Calculated properties

Q: What does r2SCAN+rVV10 give for the reaction PH2C(CH3)3(g) → PHC(CH3)3* + H* (dissociative adsorption; PHC(CH3)3 goes to the Ga atom and H to the As atom) at the two atoms of one dimer (bare Ga and bare As) on clean GaAs(001)-c(4×4)α surface (middle dimer in its block, cell area 1.28 nm²)?
A: The P–Ga distance for the bond formed in the reaction, in the product is 2.32 angstrom and the H–As distance for the bond formed in the reaction, in the product is 1.51 angstrom.

Q: What does r2SCAN+rVV10 give for the reaction PH3(g) → PH2* + H* (dissociative adsorption; PH2 goes to the Ga atom and H to the Sb atom) at two bonded surface atoms (bare Ga and bare Sb) on clean GaSb(110) surface (1.58 nm² surface cell)?
A: The P–Ga distance for the bond formed in the reaction, in the product is 2.33 angstrom and the H–Sb distance for the bond formed in the reaction, in the product is 1.77 angstrom.